First-principles data

RaRhIrO6 (radium rhodium iridium oxide) (space group P312, no. 149) by r2SCAN => N(E_F) with SOC 0.20 per eV per atom
intermetallic La3ZnSn (space group C2/m, no. 12) by r2SCAN => N(E_F) with SOC 0.74 per eV per atom